Calculated properties

According to r2SCAN on HSE06 geometries, a nearest-neighbor V_La–Hf_La pair in hexagonal lanthanum oxide (space group P-3m1) (charge -1, spin 1/2, about C1 symmetry, nucleus: La with 7 O at 2.36 to 2.86 Å, 2.86 Å from the atom with the most spin) (remark: this charge is never the stable one; not fully relaxed; the isotropic part lacks core polarization) has an isotropic ¹³⁹La hyperfine coupling a of -24.1 MHz and an axial ¹³⁹La hyperfine coupling b (A∥ = a + 2b) of -1.57 MHz.